Simulation summary

In2(CN2)3 (R-3c) by HSE => volume per atom 14.2 Å3/atom
Sr2HgGa (Fm-3m) by r²SCAN => net magnetization 0.00 Bohr magnetons per atom
Cd$_4$BeTe$_5$ (I-4, tetragonal) by r2SCAN+rVV10 => ρ$_{calc}$ 5.74 g/cm3, energy relative to the most stable decomposition products 11 meV atom⁻¹, atomization energy per atom 2.65 eV/atom
Ca$_4$ScGa$_2$AlO$_{10}$ (P2$_1$/c, monoclinic) by GGA-PBEsol => net magnetization 0.00 Bohr magnetons per atom
CuGeAsTe (C2/m), (001) surface by the study of adsorption in HSE06 (starting from r2SCAN's structures) => ΔE$_{ads}$(COOH) at the HSE06 level -0.62 eV, ΔE$_{ads}$(HCOO) at the HSE06 level -0.55 eV, COOH adsorption energy minus HCOO adsorption energy with the HSE06 hybrid functional -0.08 eV
KZnH$_3$ (P2$_1$2$_1$2$_1$, orthorhombic) by DD-r2SCANH with spin-orbit coupling => DD-r2SCANH minimum direct gap minus fundamental gap 0.30 eV
Ba4Pt2Bi (I-42d), (310) surface by r2SCAN+rVV10 (remark: perhaps lowered by a distortion) => γ$_{surf}$ 0.56 J/m²
LaIr$_2$Ga$_3$ (Cmcm, orthorhombic), (110) slab by r²SCAN => work function 3.51 eV
TiSi17N24 (Pm) by r²SCAN => incompressibility 246 GPa
LaSc$_3$Ge$_2$ (P4/nmm, tetragonal), (001) slab by r²SCAN => work function 2.59 eV
Mg3Ta4O12F2 (C2/c) by r²SCAN => E$_{form}$ -3.23 eV/atom
ScCu$_3$ (Pmmn, orthorhombic) by r²SCAN => shear modulus of elasticity 40 GPa, Young's modulus 107 GPa
AgCuZnGeS$_4$ (I-4, tetragonal), (110) slab, slab: large by the study of adsorption in HSE06 (starting from r2SCAN's structures) => ΔE$_{ads}$(CO) at the HSE06 level -0.64 eV
LiAlS$_2$ (R-3m, rhombohedral) by r2SCAN+rVV10 => shear modulus of elasticity 52 GPa, Young's modulus 124 GPa
TlMoS$_2$ (P6$_3$/mmc, hexagonal) by r2SCAN+rVV10 => ρ$_{calc}$ 7.53 g/cm3, energy relative to the most stable decomposition products 46 meV atom⁻¹, atomization energy per atom 4.32 eV/atom, density of states at the Fermi level 0.47 per eV per atom
Ni$_2$TiO$_4$ (Fd-3m, cubic) by r2SCAN+U => mean surface energy of the equilibrium morphology 1.67 J/m², flatness of the equilibrium crystal shape 1, Wulff shape elongation 1, ECS sphericity 0.96, energy of formation for a particle 5 nanometres in size -1.986 eV/atom
YB$_3$O$_6$ (C2, monoclinic) by r²SCAN => net magnetization 0.00 Bohr magnetons per atom
PdIn$_{14}$Ge$_6$S$_{28}$ (P-1, triclinic) by r2SCANh => calculated VBM–CBM gap 1.04 eV
Rb$_2$K$_2$OCl$_2$ (I4/mmm, tetragonal) by an optimally tuned hybrid (PBE-based, with a spin-orbit correction) => offset of the lowest direct gap above the band gap, calculated with the optimally tuned hybrid 0.00 eV
Sc3CrO6 (R-3) by r2SCANh => E$_{form}$ -3.56 eV/atom
Ca$_6$Au$_5$ (Immm, orthorhombic) by r²SCAN => E$_{form}$ -0.75 eV/atom
LiSrCaMg$_2$AlN$_4$ (P2/m, monoclinic) by HSE => calculated VBM–CBM gap 3.38 eV
KCuO (I41/acd) by HSE => calculated VBM–CBM gap 3.20 eV
V$_2$TeO$_7$ (P2$_1$2$_1$2$_1$, orthorhombic), (001) slab by r²SCAN => γ$_{surf}$ 0.25 J/m²